PBEsol run on trigonal MgZnSSe (space group P3m1) finished: lattice constant a = 3.968 Å, lattice constant c = 6.572 Å, density = 3.719 g/cm³, mean distance to the nearest neighbour = 2.417 Å, shortest distance from Se to its first shell of neighbours = 2.435 Å, longest distance from Se to its first shell of neighbours = 2.501 Å
PET-MAD-S 1.6 (machine-learned potential) run on trigonal MgGeN2 (space group P3m1) finished: lowest optical phonon at the zone centre (negative if imaginary) = 171.6 cm⁻¹, mean lattice thermal conductivity at 300 K = 54.84 W/(m K), lattice thermal conductivity across the c axis at 300 K = 60.32 W/(m K), lattice thermal conductivity along the c axis at 300 K = 43.86 W/(m K), mean lattice thermal conductivity at 300 K with a single isotope of each element = 61.64 W/(m K)
PBEsol run on ScInN2 (space group P4/nmm), 2 + 2 superlattice finished: formation energy = -0.92 eV/atom
PBE run on rhombohedral ordered In0.5Al0.5N (space group R3m), +3% biaxial strain in the (0001) plane finished: mean electron effective mass = 0.12 m_e
MACE-MPA-0 (machine-learned potential) run on tetragonal MoRhAl2 (space group P4/mmm) finished: lowest optical phonon at the zone centre (negative if imaginary) = 64.27 cm⁻¹
PBEsol run on zinc-blende GaP (space group F-43m), -1.5% biaxial strain in the (001) plane finished: calculated smallest direct gap = 1.898 eV; vs experimental value: unstrained GaP (zincblende, F-43m): smallest direct gap 2.8 eV (0 K)
PBEsol run on rhombohedral LiYS2 (space group R-3m) finished: volume = 19.6 Å³/atom
r2SCAN run on tetragonal ordered AlAs0.5Sb0.5 (space group P-4m2) finished: volume = 26.1 Å³/atom